With DFT-HSE06, we obtain for an Ag interstitial in argutite (GeO2) a distance between Ag and its nearest neighbor O in the +3 charge state of 1.86 Å, a distance between Ag and its nearest neighbor O in the +2 charge state of 1.95 Å and a distance between Ag and its nearest neighbor O in the +1 charge state of 2.10 Å.